## rhombohedral LaBiScAlO6 (R3)
HSE06 hybrid DFT results
theoretical smallest direct gap: 4.083 eV
hole mass (harmonic mean over directions): 1.973 m_e

## orthorhombic Na2CdCl4 (Cmmm)
BEEF-vdW results
theoretical smallest direct gap: 3.854 eV